First-principles data

We ran DFT (PBEsol) on the Hf2AsP (11-20) surface [P6_3/mmc, no. 194] (3.7 Å thick layer) and found that its mean nearest-neighbor separation is 2.531 angstrom, its extent of the slab's atomic coordinates along the surface normal is 2.739 angstrom and its separation of the closest pair of atoms is 2.502 angstrom.

We ran TASK on the NbMo6 (0001) surface [R-3m, no. 166] (19.1 Å thick layer) and found that its DOS within ~0.2 eV of EF is 0.599 states/eV per atom.

When BeO2 [Pa-3, no. 205] is calculated with DFT (PBEsol), the calculated E_gap is 3.97 eV.

We ran DFT (r2SCAN) on Y substituting for Sc (next to 12 Ga) in Sc3Cu2Ga9 [Immm] (16.7% Y) and found that its a is 4.022 angstrom, its lattice constant b is 9.794 angstrom, its cell length c is 11.83 angstrom, its average distance from the dopant site to its 12 nearest neighbors is 3.105 angstrom and its volumetric strain based on volume per atom is 1.482 %.

When Ta-site vanadium in TaRhSi [Pnma, no. 62] (substitution level 1/8) is calculated with DFT (PBEsol) (remark: doubtful: the average over energy may be far from the value at the Fermi level itself, and can even change the other way), the DOS within ~0.4 eV of EF is 0.399 states/eV per atom.

When a neutral vacant Al site (site 2 of 2) in GaAl3P4 [Amm2, no. 38] (32-atom supercell, referenced to the pure elements) is calculated with PET-OMat-S (machine-learned potential), the formation energy E_f is 5.09 eV.

We ran HSE12 on Pt-site Ag (next to 2 In and 10 Pt) in Pt5In [P-62m, no. 189] (substitution level 1/30) and found that its DOS within ~0.4 eV of EF is 0.609 states/eV per atom.

We ran hybrid DFT (HSE06) on Se substituting for N (site 1 of 2) in Mg3N2 [Ia-3] (1 in 16) (remark: doubtful: it includes the strain energy of another functional's geometry) and found that its substitutional energy is 1.86 eV.

We ran HSE06+D3(BJ) on Se-site Br (site 5 of 5) in Zr2Sn3S5Se5 [P3m1, no. 156] (substitution level 1/15) (remark: doubtful: the moment doesn't fit the electron count, so bands are partly filled on this k-mesh) and found that its calculated largest eigenvalue gap in the neighborhood of the Fermi level is 1.023 eV, its calculated energy gap between occupied and unoccupied states is 0.000 eV, its total magnetic moment per cell is 0.500 Bohr magnetons and its largest single-site spin moment (m_max) is 0.101 Bohr magnetons.

When Sc3CuZn3Si2 [P31m, no. 157] is calculated with optB88-vdW, the DOS within ~0.4 eV of EF is 0.331 states/eV per atom.

When the BaZnO2 (100) surface [Pnma, no. 62] (14.9 Å thick layer) is calculated with DFT (PBEsol), the surface formation energy is 0.99 J/m^2.

We ran hybrid DFT (HSE06) on a slab model of the (100) surface of Cd3Zn2S5 (≈8-Å-thick layer, film plane {110} in the underlying cubic frame, outermost S exchanged for Se) and found that its valence band maximum below the vacuum level is 6.29 eV.

We ran DFT (PBEsol) on Ta2B [I4/mcm, no. 140] and found that its DOS within ~0.4 eV of EF is 0.438 states/eV per atom.

We ran PET-OMat-S (machine-learned potential) on Ca4Ag3PdZn2 [C2, no. 5] and found that its K0 is 46 GPa.

When a neutral Mg vacancy (10-fold site) in BaMg8Al4 [I4/mmm] (52-atom cell) is calculated with hybrid DFT (HSE06), the DOS within ~0.4 eV of EF is 0.350 states/eV per atom.

When SrCa4Bi2O2 [Pmm2, no. 25] is calculated with DFT (r2SCAN), the mh* (harmonic average over directions) is 0.218 m_e, the GH is 32.84 GPa, the aggregate Young's modulus Y (VRH) is 81.63 GPa, the ΔH_mix relative to Sr5Bi2O2 (P4/mmm) and Ca5Bi2O2 (P4/mmm) is 10.64 meV atom⁻¹, the νH is 0.243 and the longitudinal acoustic velocity (polycrystalline average) is 4.352 km/s.

We ran DFT (PBEsol) on a two-dimensional crystal of Bi2Se2Te (remark: doubtful) and found that its valence band maximum below the vacuum level is 5.44 eV.

We ran DFT (PBEsol) on a neutral B interstitial in Mg2NiIn8 [P4/mmm] (33-atom cell, from the pure elements) and found that its formation energy E_f is 1.87 eV.

When Cd3STe2 [P3m1, no. 156] is calculated with RS-DDH, the calculated largest eigenvalue gap in the neighborhood of the Fermi level is 1.019 eV and the calculated energy gap between occupied and unoccupied states is 1.019 eV.

We ran DFT (PBEsol) on the (11-20) surface of MgCd3S3Se [P3m1] (4.1 Å film) and found that its surface formation energy is 0.36 J/m^2.

When TiSiC2 [P3m1, no. 156] is calculated with DFT (r2SCAN), the a is 3.237 angstrom, the cell length c is 5.143 angstrom, the crystallographic density Dx is 3.557 g/cc, the mean nearest-neighbor separation is 1.916 angstrom and the separation of the closest pair of atoms is 1.876 angstrom.

When the neutral H self-interstitial in KSrRhH6 [F-43m, no. 216] (calculated in a cell of 36 atoms) is calculated with DSH, the calculated energy gap between occupied and unoccupied states is 2.385 eV, the total magnetic moment per cell is 1 Bohr magnetons and the largest single-site spin moment (m_max) is 0.316 Bohr magnetons.

When the neutral N interstitial in Ti3Mo2Al [P4/mmm, no. 123] (24-atom supercell, referenced to the pure elements) is calculated with r²SCAN+rVV10, the formation energy E_f is -2.25 eV.

When Si-site In in MgCu2SiS4 [Pmn2_1, no. 31] (substitution level 1/4) is calculated with optPBE-vdW, the substitutional energy is 0.93 eV.